First-principles data

(101) surface of α-cristobalite SiO2 with 4.9 Q³ silanols/nm², band of the Si-O stretch of OH bonded to Si (mixed with the motion of the slab's own bonds; bend of OH bonded to Si; one mode per cell) at the reacting site before the step O-Hf(C5H5)(NMe2)(OH)* + H2O → O-Hf(C5H5)(OH)2* + HNMe2 (earlier: HfCp(NMe2)3 binds at O-H and loses NMe2 as HNMe2, then H2O replaces the grafted group's NMe2 with OH, releasing HNMe2), cell area 1.6 nm² by rev-vdW-DF2 (remark: not checked against measurements) → infrared band strength per cell for out-of-plane polarisation 0.2 km/mol
(2×1) reconstruction of clean Si(001), band of the scissor of NH2 bonded to Ge (one mode per cell) at the reacting site after the step NH3(g) → NH2* + H* (at neighbouring atoms of two dimers in one row (bare Ge and bare Ge)), cell area 2.4 nm² by r2SCAN+rVV10 (remark: not checked against measurements; the product may have lower forms) → infrared band strength per cell for out-of-plane polarisation 6.3 km/mol